Computed values

Calculations on BaSr2SnO [P4/mmm, tetragonal] with r2SCAN meta-GGA yield a theoretical density of 5.081 g/cc, an average distance from each atom to its closest neighbor of 2.842 Å, an a-axis length of 5.227 Å, a cell length c of 5.351 Å, an average bond length from Ba to its 2 closest atoms of 2.676 Å and an average bond length from Sr to its 2 closest atoms of 2.613 Å. Calculations on MoV4 [I4/m, tetragonal] with r2SCAN meta-GGA yield a theoretical density of 7.264 g/cc, an average distance from each atom to its closest neighbor of 2.597 Å, an a-axis length of 6.737 Å, a cell length c of 3.019 Å and a mean V-site bond distance (CN = 14) of 2.784 Å. Calculations on CaTe (calcium monotelluride) [Pm-3m, cubic] (at 1.5 GPa) with r2SCAN meta-GGA yield a theoretical density of 4.781 g/cc, an average distance from each atom to its closest neighbor of 3.357 Å and a shortest Ca–X distance (X any atom) of 3.357 Å. When CaTe (B1, Fm-3m) at ambient pressure is measured, the density is 4.33 g/cm³. Calculations on RuGe [Pm-3m, cubic] with r2SCAN meta-GGA yield a theoretical density of 10.57 g/cc, an average distance from each atom to its closest neighbor of 2.607 Å, an a-axis length of 3.010 Å and a mean Ge-site bond distance (CN = 8) of 2.607 Å. With DFT (PBEsol), we obtain for TiRu2CN2 [Cm] a theoretical density of 7.839 g/cc, an average distance from each atom to its closest neighbor of 1.954 Å, an a-axis length of 5.831 Å, a lattice parameter b of 2.859 Å, a cell length c of 7.555 Å and an angle between the a and c axes of the conventional cell of 102.7 degrees. With r2SCAN meta-GGA, we obtain for Pt3CdO6 [Cmmm] a theoretical density of 11.23 g/cc, an average distance from each atom to its closest neighbor of 2.031 Å, an a-axis length of 7.224 Å, a lattice parameter b of 10.20 Å, a cell length c of 3.188 Å and a mean Cd-site bond distance (CN = 8) of 2.400 Å. With DFT (PBEsol), we obtain for CoPt7 [Fm-3m, cubic] a theoretical density of 20.25 g/cc, an average distance from each atom to its closest neighbor of 2.744 Å, an a-axis length of 7.760 Å and a mean Pt-site bond distance (CN = 12) of 2.744 Å. With r2SCAN meta-GGA, we obtain for LuGa4AlP6 [P3m1] a theoretical density of 4.269 g/cc, an average distance from each atom to its closest neighbor of 2.385 Å, an a-axis length of 3.909 Å, a cell length c of 19.60 Å and a mean Lu-site bond distance (CN = 4) of 2.597 Å.